Calculated properties

Crystal & System & Theory & Remark & ¹⁷O C_Q [MHz] & EFG asymmetry parameter η \\
\hline
InGaZnO4 (amorphous, low density, 4.75 g/cm³) & O atom (bonded to 1 In and 2 Zn; 3.97 Å from the defect) at interstitial H (charge -1; as a hydroxyl; nearest metals Zn at 2.6 Å, In at 2.8 Å, In at 2.8 Å, Zn at 2.9 Å and Zn at 3.1 Å) & DFT-r2SCAN & such values missed their lab check; a learned potential made the glass; it may ionize in a larger cell; metals trap two of the electrons, and in HSE06 such forms are almost never as stable as charge +1 & 6.41 & 0.31 \\